Hf6CoNi3Si6 (Cm) | r²SCAN | DOS within ~0.4 eV of EF: 0.494 states/eV per atom | ΔH_mix relative to Hf3Co2Si3 (Cmcm) and Hf3Ni2Si3 (Cmcm): 1.772 meV/atom
TiTaNbAl9 (Cm) | GGA-PBE | DOS within ~0.4 eV of EF: 0.274 states/eV per atom